Simulation summary

compound	case	functional	remark	result
an O vacancy near the interface of SiO2 on the polar faces of GaN	1.4 Å into the amorphous SiO2 from interface 2, the N face, (000-1), of GaN against SiO2, at a site bonded to 2 Si	DFT-HSE06	one site in one model; a metastable level; this method missed its lab check; includes rebonding	vertical level above valence band of GaN (charge 0 to +1) -0.02 eV; relaxation energy after the vertical transition (charge 0 to +1) 1.30 eV; mass-weighted displacement ΔQ between the charge states (+1/0) 9.2 amu^½ Å
•N=Si2 center near the Si3N4 interface with polar GaN surfaces	a-Si3N4/GaN(000-1) N-face, interface 2, 3.4 Å into the a-Si3N4	DFT-HSE06	one site in one model; this method missed its lab check	vertical level above valence band of GaN (charge 0 to -1) 2.63 eV; relaxation energy after the vertical transition (charge 0 to -1) 0.92 eV; vertical level above valence band of GaN (charge -1 to 0) 0.92 eV; relaxation energy after the vertical transition (charge -1 to 0) 0.79 eV; mass-weighted displacement ΔQ between the charge states (0/-1) 1.5 amu^½ Å
V_N near the Al0.25Ga0.75N/GaN(0001) interface, with the Al0.25Ga0.75N pseudomorphic	0.9 Å into the GaN from interface 2 (N-face (000-1) GaN against Al0.25Ga0.75N), site bonded to 1 Al + 3 Ga	DFT-HSE06	one site in one model; a metastable level; this method missed its lab check; includes rebonding	vertical level above valence band of GaN (charge +3 to +2) 1.64 eV; relaxation energy after the vertical transition (charge +3 to +2) 1.01 eV; vertical level above valence band of GaN (charge +2 to +3) -0.33 eV; relaxation energy after the vertical transition (charge +2 to +3) 0.96 eV; mass-weighted displacement ΔQ between the charge states (+3/+2) 4.1 amu^½ Å
interstitial H near the pseudomorphic Al0.5Ga0.5N/GaN(0001) interface	in GaN, 5.3 Å from the Ga-face GaN(0001)/Al0.5Ga0.5N interface (no. 1), bonded to 1 N for q = +1 and 3 Ga for q = -1	DFT-HSE06	one site in one model; a metastable level; this method missed its lab check	vertical level above valence band of GaN (charge 0 to -1) 3.08 eV; relaxation energy after the vertical transition (charge 0 to -1) 1.06 eV; vertical level above valence band of GaN (charge -1 to 0) 1.14 eV; relaxation energy after the vertical transition (charge -1 to 0) 0.88 eV; mass-weighted displacement ΔQ between the charge states (0/-1) 2.2 amu^½ Å
H interstitial near the Al2O3/GaN(0001) interface	in GaN, 1.3 Å from the Ga-face GaN(0001)/Al2O3 interface (no. 1), bonded to 1 N for q = +1 and 1 Ga for q = -1	DFT-HSE06	one site in one model; a metastable level; the H stays a proton, with its electrons on the stack's own atoms; its depth differs with its charge; this method missed its lab check; includes rebonding	vertical level above valence band of GaN (charge -1 to 0) 0.53 eV; relaxation energy after the vertical transition (charge -1 to 0) 1.55 eV; mass-weighted displacement ΔQ between the charge states (0/-1) 9.8 amu^½ Å